Li4VO4F (Cc) by r²SCAN => shear modulus of elasticity 33 GPa, modulus of elasticity in tension 84 GPa